First-principles data

* a Si dangling bond (backed by three O) near the interface of SiO2 on Si(001) (model 2), 2.6 Å into the amorphous SiO2 from interface 1, total charge 0, reaction: Si• + NH3 → Si-NH2 + H: r2SCAN meta-GGA (remark: one path at one site in one model; the bonds that change differ from those named; the released atom ends up bonded, not free; only one step of a longer route, starting from an intermediate; not checked against measurements) energy at the top of the minimum-energy path relative to the unreacted neutral dangling bond and isolated NH3 0.01 eV, ΔEFS vs. DB⁰ + NH3(g) -0.89 eV